We ran r2SCAN+rVV10 on Bi1 Sb1 Te3 in R3m and found that its cell volume per atom is 34.0 Å^3/atom.

We ran r2SCAN meta-GGA on an Ag1 In1 S4 Sb1(103) slab in Imma (outermost layer half a layer of Sb, subsurface 3 S) and found that its work function Φ is 5.68 eV.

We ran r2SCAN+rVV10 on Rh1 Te4 Ti1 in C2/m and found that its E<sub>exf</sub> is 22.0 meV/Å², its E<sub>exf</sub> per atom is 86 meV atom⁻¹, its monolayer DOS at E<sub>F</sub> is 0.39 per eV per atom, its work function W of the 2D sheet is 4.93 eV and its overall nucleus-to-nucleus thickness of the 2D sheet is 3.47 Å.

When a V<sub>Co</sub><sup>0</sup> center in monoclinic cobalt monogermanide (Wyckoff 2c, x = 0, y = 0, z = 0.5, cobalt-rich) is calculated with r2SCAN meta-GGA, the E<sub>f</sub> (unrelaxed) is 0.65 eV and the net magnetic moment change Δμ is 0.0 μB.

When a F<sub>O</sub> center in C4A3 in I-43m (2a site at x = 0, y = 0, z = 0, growth conditions giving the lowest defect formation energy) is calculated with r2SCAN with HSE06 band edges (remark: further charges may be stable), the energy of formation for net charge +1 with the electron chemical potential at the VBM is -3.85 eV and the energy of formation for net charge -1 with the electron chemical potential at the VBM is 6.37 eV.

We ran r2SCAN with HSE06 band edges on an Al<sub>Be</sub> center in Be1 Cu2 S4 Si1 in I-42m and found that its no. of unpaired electrons for defect charge +1 is 0.00, its no. of unpaired electrons for defect charge 0 is 1 and its no. of unpaired electrons for defect charge -1 is 0.00.

When a Cu1 F4 Na2(010) slab in P2<sub>1</sub>/c (outermost layer F, subsurface Na) is calculated with r2SCAN meta-GGA, the local moment on the copper atoms nearest the surface is 0.76 μB.

When a P2 Pd2 Sr1(101) slab in I4/mmm (outermost layer half a layer of Sr, subsurface Pd) is calculated with r2SCAN meta-GGA, the γ<sub>surf</sub> is 0.94 J m⁻².